Calculated properties

r2SCAN+rVV10 run on WF₆ on the clean diamond(100)-(2×1) surface with symmetric dimers, adsorbed without dissociation, 0.99/nm² (remark: a lower magnetic state wasn't used; at best metastable, as a reacted form is lower in r2SCAN+rVV10) finished: adsorption-induced deformation energy of the surface = 0.00 eV, adsorbate distortion energy = 0.00 eV, interaction energy of the deformed adsorbate and surface = -0.41 eV, nonlocal dispersion component of E_ads = -0.30 eV
PBEsol run on bare Mo(110), band of the symmetric Mo-F stretch of F bonded to three Mo (one mode per cell) at the reacting site before the step F* + SiMe3* → SiMe3F (earlier: SiMe3F dissociates at its bond to F), 1.1 nm² cell finished: mean bond length ⟨r⟩ of the stretching bonds = 2.175 Å
r2SCAN+rVV10 run on Sb_5 cluster on 1L-MoSe₂, lowest-energy 2D structure, lying flat finished: minimum Sb–Sb distance within the cluster = 2.67 Å, d_min to surface Se = 3.57 Å, sum of the Bader charges of the cluster atoms = 0.12 e, net spin magnetization of the cluster by Hirshfeld partitioning = 0.9 μ_B, energy to detach the cluster from the support with its shape held frozen (positive if bound) = 0.96 eV
LAK on r2SCAN geometries run on amorphous In-Ga-Zn oxide (In:Ga:Zn = 5:1:3), defect-free (remark: such values missed their lab check, which had only other elements; a learned potential made the glass) finished: mean ¹¹⁵In NQCC magnitude (C_Q, average of 6 quenched configurations) = 195 MHz, mean ¹¹⁵In NQCC magnitude (C_Q, lowest of 6 quenched configurations) = 176 MHz, ¹¹⁵In NMR quadrupolar coupling C_Q (mean absolute value, maximum over 6 melt-quench models) = 205 MHz, 1σ sample-to-sample spread in the mean absolute ¹¹⁵In quadrupolar coupling constant C_Q across 6 quenched samples = 10 MHz
r2SCAN+rVV10 run on Pca2_1 Hf₀.₅Zr₀.₅O₂(111) ferroelectric capacitor with Pt(111) electrodes under short-circuit boundary conditions, 6 cation planes thick, ordered alloy, fcc Pt strained to fit the film, abrupt single-domain model, polarization counted from cubic fluorite, with 1 O added for each outermost cation at its top interface, polarized toward the top interface (remark: not checked against measurements; an electrode reconstructed; an electrode reconstructed in the reference capacitor) finished: n-type Schottky barrier shift at the top interface with respect to the stoichiometric case = 0.95 eV
r2SCAN-D4//ωB97X-D3(BJ) run on SbH(NiPr₂)⁺ + H + 2e⁻ channel in electron ionization of gaseous SbH₂(NiPr₂) (remark: not checked against measurements) finished: thermochemical threshold at 0 K = 8.95 eV
HSE06 on r2SCAN geometries run on amorphous form of Ga₂O₃, O atom (bonded to 3 Ga; 2.75 Å from the defect) at interstitial H (charge +1; as a hydroxyl; nearest metals Ga at 2.4 Å, Ga at 2.7 Å, Ga at 3.1 Å, Ga at 3.3 Å and Ga at 3.3 Å) (remark: such values missed their lab check; a learned potential made the glass) finished: ¹⁷O quadrupole coupling C_Q (eQV_zz/h) = 6.32 MHz
r2SCAN run on Ti₅Si₃ in #193, calcium diffusion via vacancies, Ti-site substitutional–vacancy pair, vacancy also on the Ti site (remark: this method missed its lab check; an upper bound) finished: activation energy of diffusion at a fixed vacancy concentration = 2.78 eV
r2SCAN+rVV10//rev-vdW-DF2 run on H₂* on Si-terminated PtSi(011) (b < a < c) at a preadsorbed Si coverage of 15.8 nm⁻², cell cross-section 1.58 nm^2 (remark: the same calculation in rev-vdW-DF2 missed its lab check on clean surfaces; an adsorbed state may be short-lived; the search may have missed a lower arrangement of the layer) finished: change in adsorption energy relative to the clean surface (positive = weaker binding) = -0.02 eV
r2SCAN+rVV10 run on bare Ir(111), reaction TiCl4 → TiCl3* + Cl* (dissociative adsorption), 1.02 nm² cell finished: R(Ti-Cl) in the transition-state geometry, bond broken = 3.08 Å, lower bound on the TS imaginary frequency = 80 cm-1
r2SCAN run on polar orthorhombic (Pca21) ZrO2 with Zn on 6.25% of the cation sites and Mo on 6.25% of the cation sites, stress-free, one quasi-random Zr28Zn2Mo2O64 cell, single domain, axis 1 the long one and 3 along the polarization as counted from fluorite (remark: not checked against measurements) finished: piezoelectric stress coefficient e33 = -2.51 C/m2, piezoelectric stress coefficient e31 = -4.35 C/m2, piezoelectric stress coefficient e32 = -3.11 C/m2, piezoelectric stress coefficient e15 = -0.51 C/m2, piezoelectric stress coefficient e24 = 0.70 C/m2
r2SCAN run on amorphous In-Ga-O with In:Ga = 1:5, Ga atom (bonded to 4 O; 2.31 Å from the defect) at an O vacancy holding two H (charge +2; as one H on metal and a hydroxyl; the missing O was bonded to 3 Ga; nearest metals Ga at 1.9 Å, Ga at 2.2 Å, Ga at 2.3 Å, In at 3.5 Å and Ga at 3.7 Å) (remark: such values missed their lab check; a learned potential made the glass) finished: ⁷¹Ga quadrupolar coupling constant C_Q = 27.9 MHz, electric field gradient asymmetry parameter = 0.25
rev-vdW-DF2 run on Zn_4 cluster on the clean wurtzite ZnO(10-10) surface, adsorbed without reacting with the surface (remark: the same calculation in r2SCAN+rVV10 missed its lab check; the flat form isn't level) finished: flat-lying to heaped or upright conversion energy = -0.22 eV
HISS run on rutile SnO2 in P42/mnm, Ca on Sn's site, net spin 2 μB at charge 0 and 1 μB at charge -1 (remark: such values missed their lab check) finished: reorganization energy in charge state 0, from the optimized geometry of charge state -1 = 1.36 eV, Huang–Rhys factor for lattice relaxation after the charge-state change -1 → 0, evaluated in charge state 0 = 42, ħΩ (charge 0, 0/-1 configuration coordinate) = 28 meV, reorganization energy in charge state -1, from the optimized geometry of charge state 0 = 1.44 eV, Huang–Rhys factor for lattice relaxation after the charge-state change 0 → -1, evaluated in charge state -1 = 40, ħΩ (charge -1, 0/-1 configuration coordinate) = 32 meV
r2SCAN+rVV10 run on mono-Cl-terminated Si(100)-(2×1) (one Cl bonded to each dimer atom), etch step (*Si)2SiCl2 + Br(g) → (*Si)SiBrCl2 + *Si• (Br• breaking the Si-Si back bond; once the site has reacted with 1 Cl2), 1.18 nm^2 surface supercell (remark: this method missed its lab check on barriers; includes the strain of a crowded layer; semilocal DFT tends to lower or remove radicals' barriers; the path was followed in a higher electronic state) finished: intrinsic barrier from the adsorbed state = 0.09 eV, reverse barrier = 1.73 eV
rev-vdW-DF2 run on reaction Rh(EtCp)(chd)* → Rh(EtCp)* + chd* on Rh(111) precovered with 10.2 H per nm², 1.57 nm² cell, chd: 1,3-cyclohexadiene (remark: this method missed its lab check on clean surfaces' barriers; DFT didn't follow the whole path) finished: activation energy from the adsorbed reactant = 2.23 eV, TS energy vs. gas-phase reactant = 0.95 eV